r2SCAN meta-GGA gives InAs (space group F-43m) doped with 2.8×10²⁰ cm⁻³ Ca occupying 1.56% of the In sublattice (periodic array of neutral dopants, at the undoped r2SCAN+rVV10 lattice, no spin-orbit coupling) (remark: the same calculation in HSE06 missed its lab check) a calculated carrier-induced bandgap shift at matched hole density (undoped host, uniform neutralising background) of 0.005 eV, an optical bandgap increase of the undoped host with as many holes in a homogeneous neutralizing background of 0.252 eV, an optical effective mass of the undoped host with the same number of holes in a jellium background of 0.470 m_e and an unscreened intraband plasma energy ħω_p of the undoped host cell charged with an equal number of holes in jellium of 0.903 eV.

LAK on r2SCAN geometries gives In₂O₃ in the Ia-3 structure with 1.04% substitution of O by Br (4.8×10²⁰ cm⁻³) (periodic array of neutral dopants, at the undoped r2SCAN lattice, no spin-orbit coupling) (remark: the same calculation in HSE06 missed its lab check) a calculated bandgap shift of the undoped host with the same number of added electrons and a uniform compensating background of -0.002 eV, an optical bandgap increase of the undoped host with as many excess electrons in a homogeneous neutralizing background of 0.820 eV, a Drude effective mass of the pure host with as many conduction electrons on a homogeneous positive background of 0.334 m_e and an unscreened plasma energy ħω_p of the undoped host at the same electron density in jellium of 1.40 eV.

TASK on r2SCAN geometries gives c-BN:S (F-43m) with S_N on 3.12% of N sites, 2.7×10²¹ cm⁻³ (periodic array of neutral dopants, at the undoped r2SCAN lattice, no spin-orbit coupling) (remark: the same calculation in HSE06 missed its lab check) a calculated bandgap shift of the undoped host with the same number of added electrons and a uniform compensating background of -0.060 eV, a Drude effective mass of the pure host with as many conduction electrons on a homogeneous positive background of 0.418 m_e and an unscreened plasma energy ħω_p of the undoped host at the same electron density in jellium of 2.96 eV.

LAK on r2SCAN geometries gives cubic ZnS (F-43m) with Cl on 3.12% of the S sites (8.0×10²⁰ cm⁻³) (periodic array of neutral dopants, at the undoped r2SCAN lattice, no spin-orbit coupling) (remark: the same calculation in HSE06 missed its lab check) a calculated bandgap shift of the undoped host with the same number of added electrons and a uniform compensating background of -0.001 eV.